Calculated properties

We ran HSE06 hybrid DFT on Ba$_2$Ni (R$\bar{3}$m, #166) and found that its calculated energy band gap is 0.00 eV.

When Y$_2$Zr$_4$Pt$_5$Rh (I4/mmm, #139) is calculated with HSE06 hybrid DFT, the calculated energy band gap is 0.00 eV.

We ran HSE12 on Zr$_3$SiO (Cmcm, #63) and found that its calculated energy band gap is 0.00 eV.

When HfVW (P4/nmm) is calculated with DFT (PBEsol), the calculated energy band gap is 0.00 eV.

When Hf$_2$Nb$_2$VN$_5$ (P3m1, #156) is calculated with HSE06 hybrid DFT, the calculated energy band gap is 0.00 eV.

We ran TASK on CdGa4Bi4Se (R3m) and found that its calculated energy band gap is 0.00 eV.

When Pt$_5$SiP (P4/mmm, #123) is calculated with HSE06 hybrid DFT, the calculated energy band gap is 0.00 eV.

When Ca$_3$Al$_2$As$_4$ (C2/c, #15) (+2.4% (010) biaxial strain) is calculated with DFT-LDA, the calculated energy band gap is 1.07 eV.